Calculated properties

ordered In₀.₅Ga₀.₅P₀.₅Sb₀.₅(010) (space group Cm), 6.3 Å film by MS-B86bl (remark: doubtful: it includes the strain energy of another functional's geometry) => specific surface energy 0.44 J/m^2
Ag₄CuIn(112̄0) (space group P3m1), 8.8 Å film by HSE12 (remark: doubtful: it includes the strain energy of another functional's geometry) => specific surface energy 0.73 J/m^2
Y2Sc2CSb2 (space group I4/mmm), (100) surface, 8.9 Å film by r2SCAN => specific surface energy 1.12 J/m^2
MnNiSn(110) (space group F4̄3m), 8.2 Å film by HSE06 (remark: doubtful: it includes the strain energy of another functional's geometry) => specific surface energy 1.16 J/m^2
ordered Sn₀.₅Ge₀.₅Se₀.₅Te₀.₅(112̄0) (space group R3m), 8.4 Å film by PBEsol => specific surface energy 0.32 J/m^2
TaCo₄Al₃(100) (space group I4/mmm), 8.2 Å film by HSE12 (remark: doubtful: it includes the strain energy of another functional's geometry) => specific surface energy 1.98 J/m^2
InAl₂NP₂(100) (space group Imm2), 7.5 Å film by LDA (remark: doubtful: it includes the strain energy of another functional's geometry) => specific surface energy 1.06 J/m^2
La₄RuIr(100) (space group Cmmm), 4.7 Å film by PET-OMat-S (machine-learned potential) => specific surface energy 0.65 J/m^2